gas-phase electron-impact dissociative ionization e + ScCl2Br → ScClBr⁺ + Cl + 2e by B2GP-PLYP-D3(BJ)//ωB97X-D3(BJ) (remark: not checked against measurements) -> 0 K thermochemical threshold energy 12.26 eV
gas-phase electron-impact dissociative ionization e + CuCl(N2) → Cu(N2)⁺ + Cl + 2e by r2SCAN-D4//ωB97X-D3(BJ) (remark: not checked against measurements) -> 0 K thermochemical threshold energy 12.13 eV